DFT results

BLYP+D3 gives Mg3ZnS2O2 (Cmmm, #65) a hole mass (harmonic mean over directions) of 1.354 m_e, a shear modulus (Hill average) of 56.76 GPa, a Young's modulus (Hill average) of 137.9 GPa, a highest zone-centre vibration of the computed cell of 480.8 cm⁻¹, a Poisson's ratio (Hill average) of 0.215 and a longitudinal speed of sound in a polycrystal of 6.789 km/s.

PBE+D3(BJ) gives a sheet of 2H-WSSe (3-layer stack) a hole mass (harmonic mean over directions) of 1.017 m_e.

GGA-PBEsol predicts that TiGeSi2N4O2 (P1, #1) (remark: doubtful) has a hole mass (harmonic mean over directions) of 2.955 m_e.

r2SCAN+D3(BJ) gives a sheet of W2SSe2Te (Cm, #8) (layer number N = 1) a hole mass (harmonic mean over directions) of 0.475 m_e.

PBE+D3(BJ) predicts that BiScSTe2 (R3m, #160) (remark: doubtful: the gap is so narrow that the bands may be inverted) has a hole mass (harmonic mean over directions) of 0.130 m_e.

GGA-PBE gives SnSiO4 (C2, #5) (remark: doubtful) a hole mass (harmonic mean over directions) of 3.130 m_e.

GGA-PBE predicts that Sn2SiGeO8 (I-4, #82) (remark: doubtful) has a hole mass (harmonic mean over directions) of 0.850 m_e.

GGA-PBE gives Li4TaBiNb2O12 (C2, #5) (remark: doubtful) a hole mass (harmonic mean over directions) of 2.087 m_e.

r²SCAN gives ScGaYAlN4 (Pm, #6) (remark: doubtful) a hole mass (harmonic mean over directions) of 1.304 m_e.

rVV10 gives thallium oxide (Tl2O) (R-3m, #166) a hole mass (harmonic mean over directions) of 0.152 m_e.

PBE+U gives BaSrZrTiO6 (Pmmm, #47) a hole mass (harmonic mean over directions) of 1.264 m_e.

PBE+D3(BJ) predicts that a sheet of alpha-HgI2 (3-layer stack) has a hole mass (harmonic mean over directions) of 0.562 m_e.

rev-vdW-DF2 predicts that a sheet of ScHO2 (Cmc21) (2 layers) has a hole mass (harmonic mean over directions) of 0.767 m_e.

r2SCAN+D3(BJ) predicts that a sheet of δ-GaSe (2-layer stack) has a hole mass (harmonic mean over directions) of 2.902 m_e.

r2SCAN+D3(BJ) predicts that TiPBr (P3m1) has a hole mass (harmonic mean over directions) of 0.949 m_e.

PBE+D3 gives In4Ga4As3P5 (Amm2) a hole mass (harmonic mean over directions) of 0.111 m_e.

PBE+D3(BJ) predicts that a sheet of hafnium titanium sulfide (Hf4TiS10) (C2/m, #12) (2-layer stack) has a hole mass (harmonic mean over directions) of 0.238 m_e.

GGA-PBEsol gives NaBO2 (P2_1/c, #14) a hole mass (harmonic mean over directions) of 2.886 m_e.

r²SCAN gives HgGa2Se4 (C2) a hole mass (harmonic mean over directions) of 0.294 m_e.

revPBE+D3 predicts that Be2CdZnTe2Se2 (Cm, #8) (remark: doubtful) has a hole mass (harmonic mean over directions) of 0.459 m_e.

DFT-LDA predicts that calcium molybdenum tungsten oxide (Ca2MoWO8) (I-4, #82) (remark: doubtful) has a hole mass (harmonic mean over directions) of 2.071 m_e.

r²SCAN gives Si2GeO6 (C2, #5) (remark: doubtful) a hole mass (harmonic mean over directions) of 3.316 m_e.

r²SCAN predicts that KNa2SbS4 (I-42m) has a hole mass (harmonic mean over directions) of 1.131 m_e and a highest zone-centre vibration of the computed cell of 374.4 cm⁻¹.

r2SCAN+D4 gives In4Se3S (Pm, #6) a hole mass (harmonic mean over directions) of 0.269 m_e.